1. GeMoPt (space group P2$_1$/m, monoclinic): PBEsol K$_0$ 207 GPa
2. YLuV2O8 (space group I-4m2): HISS K$_0$ 149 GPa
3. BaRb$_2$Se$_4$Th (space group P2/m, monoclinic): PBEsol K$_0$ 31 GPa
4. Ag$_2$Cu$_3$Ir (space group P$\bar{3}$m1, trigonal): HSE06 K$_0$ 141 GPa